Computed values

According to TM, Ba4C2N4Br2ICl (space group P1) (remark: doubtful: it includes the strain energy of another functional's geometry) has an energy of mixing from Ba2CN2BrI and Ba2CN2BrCl in the Cm structure of 1.551 meV/atom.